Simulation summary

* La2AgCd3 in P-6m2: PET-OMAD-S (machine-learned potential) shear modulus (Hill average) 24.92 GPa, Young's modulus (Hill average) 64.87 GPa, Poisson's ratio (Hill average) 0.301, longitudinal speed of sound in a polycrystal 3.283 km/s, transverse speed of sound in a polycrystal 1.750 km/s, elastic Debye temperature 200.2 K
* K2Ca2SbBi in P4mm: PBEsol elastic constant C13 13.87 GPa, elastic constant C33 31.10 GPa, elastic constant C44 6.41 GPa, Poisson's ratio (Hill average) 0.286, longitudinal speed of sound in a polycrystal 2.993 km/s, transverse speed of sound in a polycrystal 1.640 km/s
* La2RuAgC in P4/mmm: vdW-DF2 calculated band gap 0.0 eV
* MgCaO2 in R-3m, -2.4% biaxial strain parallel to (0001), zero out-of-plane strain: SevenNet-l3i5 (machine-learned potential) energy relative to the unstrained cell 12.30 meV/atom, mean in-plane stress, positive in tension -7.313 GPa